{"compound": "Ca2IrNbO6", "space_group": "P21/c", "method": "r²SCAN", "calculated E_P at the smallest direct gap [eV]": 0.00}
{"compound": "rhombohedral lithium metaborate", "space_group": "R3̄m", "system": "gap: HSE06, wavelength: 589, thickness: 500", "method": "r²SCAN", "calculated E_P at the smallest direct gap [eV]": 0.00}
{"compound": "orthorhombic ordered W₀.₅Mo₀.₅O₂", "space_group": "Cmmm", "method": "r²SCAN+U", "calculated E_P at the smallest direct gap [eV]": 0.00, "calculated absorption onset relative to the band gap [eV]": 1.05, "589 nm birefringence": 1.018, "refractive index at a wavelength of 589 nm": 3.05}
{"compound": "triclinic HgTi₂O₅", "space_group": "P1̄", "system": "gap: HSE06, wavelength: 589, thickness: 500", "method": "r²SCAN", "calculated E_P at the smallest direct gap [eV]": 0.01}
{"compound": "rhombohedral silver indium sulfide", "space_group": "R3̄m", "method": "r²SCAN+rVV10", "calculated E_P at the smallest direct gap [eV]": 0.00}
{"compound": "Mo16S31", "space_group": "R3m", "system": "gap: HSE06, wavelength: 589, thickness: 500", "method": "r²SCAN+rVV10", "calculated E_P at the smallest direct gap [eV]": 0.19}
{"compound": "Chevrel-phase ThMo₆S₈", "method": "r²SCAN", "calculated E_P at the smallest direct gap [eV]": 0.35}